Computed values

crystal; space group; method; result
LaAgIn; Imm2; r2SCAN; "Fermi-level DOS projected onto La 5d orbitals (per eV per La atom) 0.88; Fermi-level DOS projected onto La 4f orbitals (per eV per La atom) 0.064; Fermi-level DOS projected onto Ag 4d orbitals (per eV per Ag atom) 0.036; Fermi-level DOS projected onto In 5s orbitals (per eV per In atom) 0.013; Fermi-level DOS projected onto In 5p orbitals (per eV per In atom) 0.23"
Mg3Pd2Au3; Pmmm; r2SCAN; "Fermi-level DOS projected onto Pd 4d orbitals (per eV per Pd atom) 0.25; Fermi-level DOS projected onto Au 5d orbitals (per eV per Au atom) 0.074"
Hf9Mo4Fe; P63/mmc; r2SCAN; "Fermi-level DOS projected onto Hf 5d orbitals (per eV per Hf atom) 0.77; Fermi-level DOS projected onto Mo 4d orbitals (per eV per Mo atom) 0.85; Fermi-level DOS projected onto Fe 3d orbitals (per eV per Fe atom) 1.12"
FeRuRh2Ir4; P4/mmm; r2SCAN; "Fermi-level DOS projected onto Fe 3d orbitals (per eV per Fe atom) 0.59; Fermi-level DOS projected onto Ru 4d orbitals (per eV per Ru atom) 1.36; Fermi-level DOS projected onto Rh 4d orbitals (per eV per Rh atom) 1.00; Fermi-level DOS projected onto Ir 5d orbitals (per eV per Ir atom) 0.87"
BaMg6Sn6; Immm; r2SCAN; "Fermi-level DOS projected onto Ba 5d orbitals (per eV per Ba atom) 0.51; Fermi-level DOS projected onto Sn 5s orbitals (per eV per Sn atom) 0.054; Fermi-level DOS projected onto Sn 5p orbitals (per eV per Sn atom) 0.69"
LaAl6; P4/nbm; r2SCAN; "Fermi-level DOS projected onto La 5d orbitals (per eV per La atom) 0.24; Fermi-level DOS projected onto La 4f orbitals (per eV per La atom) 0.051; Fermi-level DOS projected onto Al 3p orbitals (per eV per Al atom) 0.11"
Cu2Ge; I4/mmm; r2SCAN; "Fermi-level DOS projected onto Cu 3d orbitals (per eV per Cu atom) 0.098; Fermi-level DOS projected onto Ge 4s orbitals (per eV per Ge atom) 0.068; Fermi-level DOS projected onto Ge 4p orbitals (per eV per Ge atom) 0.38"
FeCo14Ni; Amm2; r2SCAN; "Fermi-level DOS projected onto Fe 3d orbitals (per eV per Fe atom) 0.29; Fermi-level DOS projected onto Co 3d orbitals (per eV per Co atom) 0.51; Fermi-level DOS projected onto Ni 3d orbitals (per eV per Ni atom) 0.38"
TiNi6Zn; P4/mmm; r2SCAN; "Fermi-level DOS projected onto Ti 3d orbitals (per eV per Ti atom) 0.21; Fermi-level DOS projected onto Ni 3d orbitals (per eV per Ni atom) 0.80; Fermi-level DOS projected onto Zn 3d orbitals (per eV per Zn atom) 0.011"
HfZrPt; P4/mmm; r2SCAN; "Fermi-level DOS projected onto Hf 5d orbitals (per eV per Hf atom) 0.42; Fermi-level DOS projected onto Zr 4d orbitals (per eV per Zr atom) 0.47; Fermi-level DOS projected onto Pt 5d orbitals (per eV per Pt atom) 0.19"
MgHf; R-3m; r2SCAN; Fermi-level DOS projected onto Hf 5d orbitals (per eV per Hf atom) 0.63
Ca3Pt2Ge2; Pbcm; r2SCAN; "Fermi-level DOS projected onto Ca 3d orbitals (per eV per Ca atom) 0.25; Fermi-level DOS projected onto Pt 5d orbitals (per eV per Pt atom) 0.24; Fermi-level DOS projected onto Ge 4s orbitals (per eV per Ge atom) 0.028; Fermi-level DOS projected onto Ge 4p orbitals (per eV per Ge atom) 0.45"
FePdPtAu; P4mm; r2SCAN; "Fermi-level DOS projected onto Fe 3d orbitals (per eV per Fe atom) 0.60; Fermi-level DOS projected onto Pd 4d orbitals (per eV per Pd atom) 0.26; Fermi-level DOS projected onto Pt 5d orbitals (per eV per Pt atom) 0.35; Fermi-level DOS projected onto Au 5d orbitals (per eV per Au atom) 0.14"
Ba2NiPtO6; Fm-3m; r2SCAN+U; "Fermi-level DOS projected onto Ba 5d orbitals (per eV per Ba atom) 0.090; Fermi-level DOS projected onto Ni 3d orbitals (per eV per Ni atom) 0.093; Fermi-level DOS projected onto Pt 5d orbitals (per eV per Pt atom) 1.12; Fermi-level DOS projected onto O 2p orbitals (per eV per O atom) 0.36"
Er2ReB6; Pbam; r2SCAN; "Fermi-level DOS projected onto Er 5d orbitals (per eV per Er atom) 0.15; Fermi-level DOS projected onto Re 5d orbitals (per eV per Re atom) 0.81; Fermi-level DOS projected onto B 2p orbitals (per eV per B atom) 0.083"
MgAg8; I4/mmm; r2SCAN; Fermi-level DOS projected onto Ag 4d orbitals (per eV per Ag atom) 0.041